Calculated properties

[DFT (PBEsol)] chromium mononitride (I4/mmm, No. 139) (remark: doubtful): highest spin magnetic moment among all atomic sites = 1.847 μB [measured: CrN (orthorhombic, Pnma): ordered moment = 2.4 μB (for Cr)]
[PBE+U] Ni2CuCa2O5 (Cmmm, No. 65): highest spin magnetic moment among all atomic sites = 1.750 μB